DFT results

| Compound | Symmetry | Case | Theory | Theoretical band gap [eV] |
|---|---|---|---|---|
| Ir2Si3 | P63/mmc | - | r²SCAN | 0.0 |
| KIn3Al4Se8 | P1 | - | r²SCAN+rVV10 | 1.5 |
| ScMgAg | Pnma | - | r²SCAN | 0.0 |
| (AsF3)(BF3) | P21 | - | r²SCAN+rVV10 | 6.5 |
| BiFe4SbO9 | Pmc21 | - | r²SCAN+U | 2.5 |
| Pb3In4O12 | R3 | - | r²SCAN | 0.4 |
| GdTa3O9 | P21/m | - | r²SCAN | 3.9 |
| CoCrMoO4 | Imma | - | r²SCAN+U | 1.9 |
| V2MoO8 | P-1 | - | r²SCAN+rVV10 | 1.9 |
| Bi2IrSe5 | P21/m | - | r²SCAN+rVV10 | 0.8 |
| Mn2CrS3 | C2/c | - | HSE06 | 1.5 |
| K42Ag10MnTe27 | C2 | - | HSE06 | 2.4 |
| Au2ScCrS4 | C2/c | - | HSE06 | 1.9 |
| Cr8B | Pmmn | - | r²SCAN | 0.0 |
| Ba6In4NOClF24 | Pm | start: r²SCAN | GW (G0W0@r²SCAN) | 4.0 |
| antiperovskite Fe3ZnN | - | - | revTPSS | 0.0 |